DFT results

rhombohedral AgCu in R$\bar{3}$m, uniaxial strain ∥ [0001]: -1.5%; r²SCAN+rVV10; density of states within about 0.2 eV of the Fermi level: 0.273 states/eV per atom; mean Fermi velocity: 12.76 10⁵ m/s
monoclinic ZrW$_2$NbC$_4$ in C2/m, biaxially strained by +1.6% in the (001) plane; r²SCAN; density of states within about 0.2 eV of the Fermi level: 0.269 states/eV per atom; energy relative to the unstrained cell: 12.01 meV/atom; mean in-plane stress, positive in tension: 10.51 GPa